Calculated properties

According to DFT-r2SCAN, an O atom (bonded to 2 In and 1 Ga; to 4 In without the defect; 3.33 Å from the defect) at interstitial H (charge -1; as a hydroxyl; nearest metals Ga at 2.4 Å, In at 2.5 Å, In at 2.6 Å, Ga at 2.6 Å and Ga at 2.8 Å) in In-Ga-O in the amorphous phase (In:Ga at. ratio 1:1) (remark: such values missed their lab check; a learned potential made the glass; it may ionize in a larger cell; metals trap two of the electrons, and in HSE06 such forms are almost never as stable as charge +1; includes a lasting rearrangement of the glass) has a quadrupole coupling C_Q of ¹⁷O of 5.89 MHz and a field-gradient asymmetry η of 0.66.